Interstitial tantalum (Ta_i) in diamond cubic Si (No. 227) (charge +1, spin 1, about C3v symmetry, nucleus: Si with 4 Si at 2.33 to 2.44 Å and 1 Ta at 2.49 Å, 2.49 Å from the atom with the most spin, mean of 3 alike) was studied in PBEsol on HSE06 geometries (remark: the ground state is unsure; sensitive to the k-mesh; the isotropic part lacks core polarization), where its ²⁹Si a_iso equals -5.85 MHz and its ²⁹Si anisotropic HFCC A_aniso (A∥ = A_iso + 2A_aniso) equals 0.73 MHz. Within r²SCAN on HSE06 geometries, a gallium atom occupying a silicon lattice site (Ga_Si) in alpha-quartz SiO2 (No. 154) (charge 0, spin 1/2, about C1 symmetry, nucleus: Si with 4 O at 1.60 to 1.62 Å, 4.06 Å from the atom with the most spin) (remark: HSE06, which gave the structure, may spread the hole too far; the isotropic part lacks core polarization) is found to have a ²⁹Si a_iso of 5.48 MHz and a ²⁹Si anisotropic HFCC A_aniso (A∥ = A_iso + 2A_aniso) of -0.44 MHz. Within PBEsol on HSE06 geometries, a fluorine atom occupying a carbon lattice site paired with the carbon vacancy (F_C–V_C) in 4H-SiC (4H polytype, charge +2, spin 1/2, on the quasi-cubic site of C and the quasi-cubic site of C, about C1 symmetry, nucleus: Si with 4 C at 1.88 to 1.89 Å, 6.26 Å from the atom with the most spin) (remark: the isotropic part lacks core polarization) is found to have a ²⁹Si a_iso of -14.9 MHz and a ²⁹Si anisotropic HFCC A_aniso (A∥ = A_iso + 2A_aniso) of -2.24 MHz. Within r²SCAN on HSE06 geometries, a boron atom occupying a silicon lattice site paired with a carbon atom occupying a silicon lattice site (B_Si–C_Si) in β-Si3N4 (No. 176) (charge 0, spin 1/2, about C1 symmetry, nucleus: Si with 4 N at 1.72 to 1.73 Å, 1.72 Å from the atom with the most spin, the lower in isotropic coupling's size of 2 such) (remark: the isotropic part lacks core polarization) is found to have a ²⁹Si a_iso of 30.9 MHz and a ²⁹Si anisotropic HFCC A_aniso (A∥ = A_iso + 2A_aniso) of 0.68 MHz.